Computed values

Task: estimate the HISS result for monoclinic PdTaNbS4Se2 [Cm] (remark: doubtful: it includes the strain energy of another functional's geometry).
Answer: enthalpy of mixing ΔH_mix from the C2/m end members PdTa2S4Se2 and PdNb2S4Se2 0.253 meV/atom